SnIr2Te2S (space group Pc); DFT-HSE06; theoretical band gap 0.97 eV
Th3Co3Sb4 (space group I-43d); DFT-HSE06; theoretical band gap 0.00 eV
AgPH2 (space group I422); DFT-HSE06; theoretical band gap 2.24 eV
TiS2 (space group R-3m); HSE06+D3; theoretical band gap 0.42 eV; vs lab value: TiS2 (C6 (CdI2 type), P-3m1): optical gap 0.7 eV (298 K, near-stoichiometric, slightly Ti-rich)
BiReO5 (space group P-1); DFT-HSE06; theoretical band gap 3.38 eV
Ba3H2Si2O6 (space group P3); DFT-HSE06; theoretical band gap 5.16 eV
Rb4MgO3 (space group P-1); DFT-HSE06; theoretical band gap 3.58 eV
PmSmMgSiO6 (space group P21); DFT-r2SCAN (remark: 4f levels left out); theoretical band gap 5.13 eV